Calculated properties

Q: What does RPBE//r2SCAN+rVV10 give for the etch step SF6(g) → 3 F (each on 1 Si) + SF3 (near the surface, with no covalent bond to it), where the SF3 is held as a cation (SF6 breaking its S-F bond) on clean CoSi2(111) surface terminated by a Si-Co-Si trilayer (surface unit cell of 1.10 nm²) (remark: not checked against measurements)?
A: The reaction barrier with respect to the adsorbed reactant is 0.60 eV, the TS energy relative to separated reactants is 0.68 eV, the energy barrier for the back reaction is 4.06 eV and the Ea,overall (largest rise from any state to a later one) is 0.68 eV.

Task: estimate the rev-vdW-DF2//r2SCAN+rVV10 result for the reaction O-H* + MoO2Br2 → O-MoOBr2(OH)* on amorphous HfO2 with 6.7 OH per 100 Å² of surface (1.19 nm² surface unit cell) (remark: r2SCAN+rVV10 missed its lab check on barriers; one patch of a glass that a learned potential made).
Answer: energy barrier with respect to the adsorbed state 0.41 eV and TS energy relative to separated reactants -1.15 eV

Q: What does HSE06-D3(BJ)//r2SCAN+rVV10 with a ωB97M-V cluster correction give for the reaction H(g) + CH3* → CH4(g) (abstraction by a radical) at a surface Si atom on otherwise H-covered 4H-SiC(0001) (H adsorbed on a neighbouring Si atom, 0.98 nm² slab cell) (remark: r2SCAN+rVV10 missed its lab check on barriers)?
A: The activation energy with respect to the adsorbed reactant is 1.16 eV, the transition state energy with respect to the isolated reactants is 1.17 eV and the barrier for the back reaction of the adsorbed products is 1.92 eV.

Q: What does HSE06-D3(BJ)//r2SCAN+rVV10 give for the etch step (*N)2(*NH)HfF + HF(g) + H2O(g) → (*N)2HfF2···*NH2 + H2O(g) (HF adding across the Hf-N back bond (to *NH), with H2O as the proton's relay; Hf in place of the reacting Si atom; the site also has a dative bond to *NH) on β-phase Si3N4 (0001) surface functionalized with NH2 at 6.0 groups/nm² and NH at 6.0 groups/nm² (1.50 nm² supercell) (remark: r2SCAN+rVV10 missed its lab check on barriers)?
A: The reaction barrier measured from the adsorbed initial state is 0.44 eV, the barrier height relative to the separated reactants is -0.72 eV, the transition-state energy relative to the adsorbed products is 1.17 eV and the overall activation energy (maximum energy rise from any state to any later state, desorption included) is 0.44 eV.

Q: What does r2SCAN+rVV10 give for the etch step (*Ge)(*GeH)(*Si)Si(OH) + H2O(g) → (*Ge)(*GeH)Si(OH)2 + *SiH (H2O breaking the Si-Si back bond) on Si0.5Ge0.5(100)(2×1) with two H per dimer (one on each atom) (Si site with initial bond lengths Si–O 1.66 Å, Si–Si 2.36 Å, Si–Ge 2.40 and 2.47 Å, cleavage of the 2.36 Å bond, 1.22 nm² surface cell) (remark: this method missed its lab check on barriers; one random arrangement of the alloy)?
A: The reaction barrier measured from the adsorbed initial state is 1.58 eV, the barrier height relative to the separated reactants is 1.06 eV and the energy barrier for the reverse reaction is 1.58 eV.

Task: estimate the HSE06-D3(BJ)//r2SCAN+rVV10 with a ωB97M-V cluster correction result for the etch step (*Si)Si(OH)3 + H2O(g) → *SiH + Si(OH)4(g) (H2O breaking the last Si-Si back bond; once the site has reacted with 2 H2O) on Si(111) with a monolayer of H (one on each outermost Si atom) (1.15 nm² supercell) (remark: r2SCAN+rVV10 missed its lab check on barriers).
Answer: reaction barrier measured from the adsorbed initial state 1.40 eV and barrier height relative to the separated reactants 0.94 eV

Task: estimate the r2SCAN+rVV10 result for the reaction H* + H* → H2(g) (recombinative desorption) at neighbouring atoms of two dimers in one row (Si-H and Si-H) on H-terminated Si(001)-(2×1) with a nearby top-layer As atom (one atom, nearest equivalent site not bonded to the reaction site) (H-free As, 2.36 nm² cell) (remark: this method missed its lab check on barriers).
Answer: forward reaction barrier, Ea,fwd 2.34 eV, barrier for the back reaction of the adsorbed products 0.08 eV and overall activation energy, largest rise from any state to a later one, with desorption included 2.34 eV

Q: What does HSE06-D3(BJ)//r2SCAN+rVV10 give for the reaction O-H* + Mo(C6H6)2 → O-Mo(C6H6)(C6H6·H)* on amorphous Ta2O5 with 4.7 OH per nm² (1.27 nm² cell) (remark: r2SCAN+rVV10 missed its lab check on barriers; a lower path may exist; one patch of a glass that a learned potential made; the slab has a lower form)?
A: The energy barrier with respect to the adsorbed state is 1.24 eV.

Q: What does rev-vdW-DF2//r2SCAN+rVV10 give for the etch step *AlBr + *Br → AlBr2(g) (the Al is an adatom, and takes Br from the terrace) on NiAl(110), terrace coverage 4.3 Br/nm² (surface unit cell of 0.92 nm²) (remark: not checked against measurements)?
A: The ΔE‡ is 0.01 eV and the ETS − E_products(ads) is 0.27 eV.

Q: What does rev-vdW-DF2//r2SCAN+rVV10 give for the reaction Ti(NMe2)4 → Ti(NMe2)3* + NMe2* (Ti(NMe2)4 = tetrakis(dimethylamido)titanium) on amorphous TiO2 with 4.1 OH per 100 Å² of surface (1.46 nm² surface unit cell) (remark: r2SCAN+rVV10 missed its lab check on barriers; a higher saddle may lie on the way; one patch of a glass that a learned potential made)?
A: The energy barrier with respect to the adsorbed state is 0.13 eV and the TS energy relative to separated reactants is -1.35 eV.

Q: What does HSE06-D3(BJ)//r2SCAN+rVV10 with a ωB97M-V cluster correction give for the etch step (*Ge)(*GeH)GeF2 + HF(g) + H2O(g) → (*Ge)GeF3 + *GeH2 + H2O(g) (HF breaking the Ge-Ge chain bond, with H2O as the proton's relay; once the site has reacted with 1 HF) on Ge(110) with a monolayer of H (one on each outermost Ge atom) (1.36 nm² supercell) (remark: r2SCAN+rVV10 missed its lab check on barriers)?
A: The reaction barrier measured from the adsorbed initial state is 1.89 eV, the barrier height relative to the separated reactants is 1.07 eV and the transition-state energy relative to the adsorbed products is 1.28 eV.

Q: What does HSE06-D3(BJ)//r2SCAN+rVV10 give for the reaction N-AlMe(OiPr)* + H → N-AlMe* + iPrOH (ligand's removal by a hydrogen atom; following N-H* + AlMe2(OiPr) → N-AlMe(OiPr)* + CH4; the grafted Al is bonded to one N and one NH2 of the surface) on AlN(10-10) with Al-NH2 and N-H surface groups, one on each top Al and N atom (surface cell area 0.93 nm²) (remark: not checked against measurements)?
A: The activation energy with respect to the adsorbed reactant is 0.68 eV, the transition state energy with respect to the isolated reactants is 0.54 eV, the barrier for the back reaction of the adsorbed products is 0.05 eV and the overall activation energy, largest rise from any state to a later one, with desorption included is 0.82 eV.

Q: What does r2SCAN+rVV10 give for the reaction phenol → C6H5O* + H* (by C-H scission) on bare W(110) (1.13 nm² cell) (remark: this method missed its lab check on barriers)?
A: The energy barrier with respect to the adsorbed state is 0.94 eV and the TS energy relative to separated reactants is -2.21 eV.

Task: estimate the r2SCAN+rVV10 result for the reaction toluidine → C7H8N* + H* (by C-H scission; toluidine = p-toluidine) on Mo (110), bare (1.12 nm² surface unit cell) (remark: this method missed its lab check on barriers).
Answer: energy barrier with respect to the adsorbed state 0.46 eV and TS energy relative to separated reactants -3.10 eV

Task: estimate the HSE06-D3(BJ)//r2SCAN+rVV10 with a CCSD(T) cluster correction result for the reaction O-SiH(NMe2)2* + H → O-SiH(NMe2)* + HNMe2 (ligand's removal by a hydrogen atom; following O-H* + SiH(NMe2)3 → O-SiH(NMe2)2* + HNMe2; the grafted Si is bonded to one O of the surface) on SiO2(101) surface (α-cristobalite) bearing 4.9 OH/nm² as single silanols (surface cell area 1.63 nm²) (remark: not checked against measurements; the saddle covers only part of the step).
Answer: activation energy with respect to the adsorbed reactant 0.51 eV, transition state energy with respect to the isolated reactants 0.52 eV and overall activation energy, largest rise from any state to a later one, with desorption included 0.52 eV

Task: estimate the HSE06-D3(BJ)//r2SCAN+rVV10 result for the ligand transfer F* + NbCl5 → Cl* + NbFCl4, which hands Cl to a top Zn atom (originally bonded to 4 F and 1 O) on (10-10) surface of fluorinated wurtzite-type ZnO, 11.9 F atoms/nm² (surface unit cell of 1.34 nm²) (remark: r2SCAN+rVV10 missed its lab check on barriers; a higher saddle may lie on the way; a ligand has nearly transferred in the adsorbed state; a lower path may exist; much of the barrier may be the way back from a partly reacted state; the surface is metastable, as it has a lower form).
Answer: reaction barrier with respect to the adsorbed reactant 0.21 eV

Q: What does HSE06-D3(BJ)//r2SCAN+rVV10 give for the reaction Si(nPr)(OMe)3 → Si(nPr)(OMe)2* + OMe* (Si(nPr)(OMe)3 = trimethoxy(propyl)silane) on amorphous MoO3, OH coverage 4.1 nm⁻² (native MoOx model) (1.46 nm² surface unit cell) (remark: r2SCAN+rVV10 missed its lab check on barriers; from a constrained structure, not a true saddle; one patch of a glass that a learned potential made)?
A: The energy barrier with respect to the adsorbed state is 0.90 eV and the TS energy relative to separated reactants is -0.19 eV.

Task: estimate the HSE06-D3(BJ)//r2SCAN+rVV10 result for the reaction HfCl4 → HfCl3* + Cl* on (0001) surface of wurtzite CoO bearing 5.7 bridging OH groups per square nanometre, representing cobalt native oxide (1.40 nm² surface unit cell) (remark: r2SCAN+rVV10 missed its lab check on barriers; includes a rearrangement of the surface).
Answer: energy barrier with respect to the adsorbed state 0.34 eV

Q: What does r2SCAN+rVV10 give for the reaction AcOH → C2H3O2* + H* (by C-H scission; AcOH = acetic acid) on Cu (111), bare (0.88 nm² surface unit cell) (remark: this method missed its lab check on barriers)?
A: The energy barrier with respect to the adsorbed state is 1.30 eV and the TS energy relative to separated reactants is 0.63 eV.

Q: What does r2SCAN on r2SCAN+rVV10 geometries give for the reaction Si-H + H2O → Si-OH + H2 of one molecule with one Si-H bond in SiN:H (amorphous, H content 20 at.%, model Si44N62H26) (for the bond with the lowest-energy transition state found) (remark: barely checked against measurements; the glass is a bond-switching model; probably about 0.2 eV too low, to judge by coupled cluster on molecules)?
A: The barrier to reaction from the molecule's energetically most favourable state beside the bond is 0.48 eV.

Task: estimate the rev-vdW-DF2//r2SCAN+rVV10 result for the reaction SiMe2Cl2 → SiC2H6* + Cl* + Cl* (in which further bonds part too; SiMe2Cl2 = dichlorodimethylsilane) on bare Ru(0001) (1.01 nm² cell) (remark: r2SCAN+rVV10 missed its lab check on barriers).
Answer: energy barrier with respect to the adsorbed state 0.47 eV and TS energy relative to separated reactants -0.20 eV

Task: estimate the rev-vdW-DF2 on r2SCAN+rVV10 geometries result for the reaction Si-CH3 + H2 → Si-H + CH4 of one molecule with one Si-CH3 bond in Si30C10O55H30 model of organosilicate glass (SiCOH) with a methyl-to-silicon ratio of 1:3 (for the bond with the lowest-energy transition state found) (remark: barely checked against measurements; the glass is a bond-switching model; probably about 0.2 eV too low, to judge by coupled cluster on molecules).
Answer: barrier to reaction from the molecule's energetically most favourable state beside the bond 2.50 eV

Task: estimate the r2SCAN+rVV10 result for the reaction MoCp2H2 → C10H11Mo* + H* (by C-H scission, with further changes of bonds; MoCp2H2 = bis(cyclopentadienyl)dihydridomolybdenum) on clean (001) surface of C54-type TiSi2 (1.57 nm² surface unit cell) (remark: this method missed its lab check on barriers; a higher saddle may lie on the way; the adsorbed molecule has a nearly broken bond; the slab has a lower form).
Answer: energy barrier with respect to the adsorbed state 0.43 eV

Task: estimate the r2SCAN+rVV10 result for the reaction [C5H9O2]* + Ru(tmm)(CO)3 → [C5H9O2]Ru(tmm)(CO)2* + CO (Ru(tmm)(CO)3 = tricarbonyl(trimethylenemethane)ruthenium) at a full inhibitor layer of pivalic acid (bound by tBuCOOH → C5H9O2* + ½ H2; 3.9 per nm²) on bare TiN(100) (1.78 nm² cell) (remark: not checked against measurements; from a constrained structure, not a true saddle; its electronic state is in doubt; the reference layer relaxed to a lower form).
Answer: energy barrier with respect to the adsorbed state 9.14 eV